r²SCAN+rVV10 predicts that Ru(0001) on top of zircon-type ZrSiO4(101) (remark: this method failed a lab check: a work of adhesion's change between two substrates) has a work of separation of 1.35 J/m², a work of adhesion (at most twice the metal's surface energy) of 1.35 J/m² and a contact angle of 126 degrees.